Fe4Co5 (I4/mmm) | DFT (PBEsol) | largest atomic moment 2.60 μB | magnetisation 2.25 T | size of the spin polarisation at Fermi level 66 % | lead of parallel spins over the best other order 142 meV per magnetic atom